PbGa2GeTe2 (space group C2/m), sheet, 1 layer
functional: rev-vdW-DF2
work function: 4.60 eV

Al5PAs4 (space group R3m), (11-20) surface, 8.0 Å film
functional: MS2
ionization potential: 5.74 eV

cubic Ca3CTe (space group Pm-3m), Bi replacing Te, 1 in 7
functional: GGA-PBE
substitution energy: 0.64 eV

(100)-oriented orthorhombic GaAl4Sb5 surface (space group Imm2), 8.7 Å film
functional: r²SCAN
calculated band gap: 0.99 eV
experiment: Al0.8Ga0.2Sb (alloy, F-43m): band gap = 1.49 eV (300 K, cast ingot, p-type 8.6e17 to 2.8e18 cm-3, optical)

cubic InN, neutral In self-interstitial, 32-atom cell, In-rich
functional: GGA-PBEsol
formation energy: 6.12 eV

rhombohedral Ge3Si3N8 (space group R3), neutral Ge-on-Si antisite, 28-atom cell, from the pure elements
functional: GGA-PBEsol
formation energy: 2.30 eV

Pt4SeS5Te2, nanosheet
functional: LDA
remark: doubtful
electron affinity: 5.19 eV

PbF2 (space group Fm-3m), (111) surface, 10.4 Å film
functional: GGA-PBE
electron affinity: 2.47 eV

HfSe2, neutral Se vacancy in a sheet, 36-atom cell
functional: PBEsol+D3(BJ)-ATM
remark: doubtful
net spin moment of the cell: 0.000 μB

(101)-oriented tetragonal Zr2Ga surface (space group I4/mcm), 6.3 Å film
functional: MACE-MPA-0 (machine-learned potential)
surface energy: 1.61 J/m2

monoclinic CdFeCl4 (space group C2/m)
functional: rev-vdW-DF2
formation energy: -1.00 eV/atom

hexagonal SrGa2 (space group P6/mmm), Ta replacing Sr, 1 in 8
functional: GGA-PBE
remark: doubtful: it includes the strain energy of another functional's geometry
substitution energy: 3.87 eV

alpha-Bi2Pd (space group C2/m)
functional: r²SCAN
remark: doubtful: it includes the strain energy of another functional's geometry
formation energy: -0.19 eV/atom

(11-20)-oriented rhombohedral Sn2SSe surface (space group R-3m), 8.3 Å film
functional: r²SCAN
ionization potential: 4.66 eV

orthorhombic Sb2Se3 (space group Pnma), nanosheet, 2 layers
functional: HSE06@PBE
calculated smallest direct gap: 1.347 eV
experiment: bulk Sb2Se3 (Pnma): smallest direct gap = 1.22 eV

rhombohedral PbSb2Te4 (space group R-3m)
functional: PET-MAD-S 1.6 (machine-learned potential)
remark: doubtful: it includes the strain energy of another functional's geometry
formation energy: -0.24 eV/atom